Computed values

compound, space group, case, method, time of maximum potential energy [fs], displacement of the primary knock-on atom from its lattice site at maximum potential energy [Å], shortest Al-Al interatomic distance in the supercell during the trajectory [Å], shortest Al-Sb interatomic distance in the supercell during the trajectory [Å], shortest Sb-Sb interatomic distance in the supercell during the trajectory [Å]
AlSb (aluminum antimonide), F4̄3m, "recoil event initiated on the antimony sublattice, 144-atom simulation box at 0 K, individual trajectory at recoil energy 24.8 eV, 4 bonded Al neighbours, impulse along [-0.08 -1 -0.75] at 33° to the direction towards one of them, Sb atom 4.3 Å forward along the recoil axis and 0.7 Å off it", r²SCAN molecular dynamics, 231.4, 3.31, 2.09, 2.06, 2.09